Calculated properties

With r2SCAN+rVV10, we obtain for NaSH (R3m) an electron density-of-states effective mass of 0.58 m₀, an electron effective mass in the lightest direction of 0.47 m₀, a maximum directional electron effective mass of 0.85 m₀, an energy of the next band above the CBM at the same k-point, relative to the CBM of 4.21 eV, a m*_DOS,h of 5.16 m₀ and a lowest hole effective mass in any crystal direction of 1.11 m₀.
Calculations on 2D layered perovskite Cs3Sb2I9 with r2SCAN+rVV10 yield an electron density-of-states effective mass of 0.33 m₀, an electron effective mass in the lightest direction of 0.27 m₀, a maximum directional electron effective mass of 0.33 m₀, an energy of the next band above the CBM at the same k-point, relative to the CBM of 0.93 eV, a m*_DOS,h of 2.46 m₀ and a lowest hole effective mass in any crystal direction of 0.45 m₀.
Calculations on Sr2SiP4 (I-42d) with DFT-r2SCAN yield an electron density-of-states effective mass of 2.581 m₀, an electron effective mass in the lightest direction of 0.59 m₀, a maximum directional electron effective mass of 1.18 m₀, an energy of the next band above the CBM at the same k-point, relative to the CBM of 0.89 eV, a m*_DOS,h of 3.631 m₀ and a lowest hole effective mass in any crystal direction of 1.175 m₀.
With DFT-r2SCAN, we obtain for SrCaGaSbO6 (R3) an electron density-of-states effective mass of 0.39 m₀, an electron effective mass in the lightest direction of 0.33 m₀, a maximum directional electron effective mass of 0.42 m₀, an energy of the next band above the CBM at the same k-point, relative to the CBM of 3.70 eV, a m*_DOS,h of 4.61 m₀ and a lowest hole effective mass in any crystal direction of 1.78 m₀.